First-principles data

Hf3IrAl3Si2 in P-62m, (10-10) surface, 17.0 Å film by optB88-vdW => work function Φ 3.83 eV
Fr$_{3}$Cu$_{3}$As$_{2}$ (francium copper arsenide) in R$\bar{3}$m, no. 166, C$_{\mathrm{As}}$, on 1 of 8 sublattice sites by DFT-LDA => total spin magnetic moment of the cell 0.999 μ_B, largest on-site spin moment 0.157 μ_B
YZr$_{4}$N$_{4}$ (yttrium zirconium nitride) in I4/m, no. 87, (001) face, thickness t = 4.5 Å by mBEEF => work function Φ 2.39 eV
Ba-Au-Sn compound Ba$_{2}$Au$_{2}$Sn in Immm, no. 71, (010) face, thickness t = 9.6 Å by r²SCAN => average distance from each atom to its closest neighbor 3.035 Å, vertical distance between the film's topmost and bottommost nuclei 9.178 Å, minimum nearest-neighbour distance 2.804 Å
Mg$_{4}$Rh$_{2}$SnGe (magnesium rhodium tin germanide) in P$\bar{6}$m2, no. 187, (11$\bar{2}$0) face, thickness t = 4.4 Å by HSE => theoretical band-gap energy 0.00 eV
Ir-Ga compound IrGa$_{2}$ in P$\bar{6}$2m, no. 189, In$_{\mathrm{Ga}}$ (12-fold site), on 1 of 18 sublattice sites by r2SCAN+SOC => energy of substitution 0.89 eV
Ba$_{2}$PtSi (barium platinum silicide) in Amm2, no. 38 by GGA-PBEsol => V/N 30.0 Å3/atom
silver sesquioxide (Ag$_{2}$O$_{3}$) in Fdd2, no. 43, Se$_{\mathrm{Ag}}$, 25% Se-doped by r²SCAN => unit cell dimension a 10.99 Å, length of lattice vector b 13.53 Å, c-axis lattice parameter 3.677 Å, average nearest-neighbor distance at the 4-coordinate dopant site 2.007 Å, relative variation of the volume per atom 8.027 %